Computed values

WCl5 adsorbed on bare Ta(110), coverage 0.81 per nm², intact | r²SCAN+rVV10 (remark: at best metastable, as a reacted form is lower in r2SCAN+rVV10) | d_min(W_ads-Ta_surf): 2.62 Å | d_min(Cl_ads-Ta_surf): 2.60 Å | largest adsorption-induced change in W-Cl bond length: 0.322 Å